Relaxed structures from a DFT study of Y on Al's site next to interstitial H in AlN (P63mc)

They can include metastable forms, forms that only their symmetry keeps from distorting, and reference structures, such as a clean host or a free molecule. Many lattices were held, and may come from another functional. Learned potentials proposed many of the starting structures, and made any amorphous part.

A supercell with the defect (79 Al, 1 H, 80 N and 1 Y atoms, net moment 1 μB), relaxed in HSE06:
161
Lattice="-12.4285 0 0 6.2142 -5.3817 9.9579 -1.5536 13.4542 0" pbc="T T T"
Al -7.747 4.498 0.006
Al -4.663 4.478 0.002
Al -1.571 4.509 0.001
Al -9.306 7.149 0.007
Al -6.211 7.175 0.002
Al -3.131 7.151 0.006
Al -6.224 12.563 0.007
H -9.232 0.059 0.882
N -7.753 -0.902 1.924
N -4.658 -0.892 1.905
N -1.554 -0.9 1.896
N -9.316 1.813 1.923
N -6.211 1.791 1.897
N -3.102 1.792 1.897
N 0.005 1.799 1.898
N -10.878 4.488 1.897
N -7.76 4.492 1.91
N -4.659 4.483 1.905
N -1.556 4.488 1.899
N -9.317 7.168 1.909
N -6.212 7.175 1.907
N -3.115 7.168 1.908
N -0.002 7.181 1.895
N -10.872 9.869 1.893
N -7.764 9.864 1.904
N -4.665 9.868 1.904
N -1.559 9.865 1.894
N -10.884 -0.902 2.126
Al -7.756 0.904 2.51
Al -4.656 0.899 2.491
Al -1.548 0.895 2.487
Al -9.322 3.612 2.494
Al -6.212 3.584 2.486
Al -3.103 3.586 2.486
Al -0.002 3.595 2.492
Al -10.88 6.28 2.484
Al -7.76 6.283 2.502
Al -4.667 6.275 2.501
Al -1.553 6.28 2.485
Al -9.321 8.967 2.484
Al -6.213 8.964 2.497
Al -3.112 8.965 2.484
Al -0.001 8.974 2.484
Al -1.582 11.643 2.55
Al -7.749 11.655 2.497
Al -4.663 11.663 2.49
Al -10.879 0.921 2.554
Al -10.858 11.645 2.553
N -9.301 -1.806 4.436
N -6.209 -1.787 4.391
N -3.108 -1.786 4.385
N -0.024 -1.807 4.432
N -7.768 0.9 4.401
N -4.659 0.899 4.391
N -1.549 0.896 4.388
N 1.551 0.922 4.436
N -9.327 3.593 4.388
N -6.215 3.578 4.378
N -3.101 3.583 4.382
N -0.004 3.592 4.391
N -7.764 6.281 4.409
N -4.669 6.277 4.408
N -1.551 6.277 4.379
N 1.546 6.277 4.38
N -9.327 8.97 4.377
N -6.215 8.965 4.407
N -3.105 8.97 4.377
N 0 8.973 4.386
Al -7.76 -0.894 4.996
Al -4.658 -0.895 4.983
Al -1.562 -0.892 4.996
Al 1.551 -0.897 4.963
Al -9.319 1.803 4.995
Al -6.211 1.792 4.985
Al -3.103 1.791 4.977
Al -0.008 1.804 4.997
Al -7.767 4.472 4.964
Al -4.66 4.467 4.961
Al -1.556 4.487 4.978
Al 1.549 4.488 4.98
Al -9.336 7.18 4.96
Al -6.216 7.176 5.016
Al -3.099 7.178 4.959
Al -0.003 7.177 4.973
Al -7.78 9.873 4.963
Al -4.651 9.875 4.961
Al -1.554 9.857 4.991
Al 1.554 9.857 4.996
N -6.242 -3.567 6.847
N -3.084 -3.568 6.847
N -7.775 4.45 6.849
N -4.657 4.449 6.846
N -9.353 7.186 6.846
N -3.086 7.185 6.844
N 0.007 -3.59 6.883
N 3.104 -3.591 6.891
N -7.771 -0.887 6.888
N -4.658 -0.898 6.883
N -1.551 -0.89 6.888
N 1.552 -0.898 6.875
N -6.213 1.787 6.884
N -3.102 1.783 6.875
N -0.005 1.798 6.891
N 3.104 1.79 6.886
N -1.556 4.486 6.879
N 1.55 4.485 6.88
N -0.005 7.178 6.869
N -6.22 7.174 6.965
Al -7.842 6.236 7.415
Al -4.599 6.236 7.413
Al -6.217 9.049 7.415
Al -3.103 8.971 7.448
Al -6.221 -1.781 7.47
Al -3.1 -1.784 7.476
Al 0.003 -1.794 7.464
Al 3.103 -1.791 7.463
Al -7.772 0.902 7.475
Al -4.658 0.897 7.471
Al -1.551 0.897 7.478
Al 1.549 0.891 7.465
Al -6.216 3.583 7.459
Al -3.101 3.573 7.467
Al -0.004 3.59 7.475
Al 3.095 3.577 7.472
Al -1.55 6.28 7.469
Al 1.538 6.28 7.465
Al 0 8.966 7.472
Al 3.106 8.969 7.462
N -1.535 -4.473 9.345
N -4.673 -4.202 9.263
N -4.436 6.129 9.261
N 4.402 6.127 9.265
N 1.559 -4.483 9.372
N 4.67 -4.49 9.369
N 0.005 -1.796 9.37
N 3.106 -1.792 9.369
N -6.241 -1.734 9.366
N -3.082 -1.745 9.375
N -4.66 0.905 9.371
N -1.539 0.894 9.375
N 1.542 0.879 9.369
N 4.65 0.912 9.374
N -3.073 3.534 9.367
N 3.061 3.536 9.37
N -6.22 3.597 9.365
N -0.003 3.581 9.371
N -1.522 6.276 9.369
N 1.497 6.272 9.363
Al -6.237 -3.509 9.95
Al -3.088 -3.533 9.949
Al -4.611 4.425 9.945
Al 4.599 4.423 9.947
Y -6.232 7.171 9.86
Al -3.065 7.166 9.949
Al 3.03 7.154 9.949
Al 0.01 -3.584 9.953
Al 3.111 -3.586 9.954
Al -4.661 -0.887 9.953
Al -6.217 1.796 9.954
Al -1.549 4.481 9.955
Al 1.539 4.481 9.956
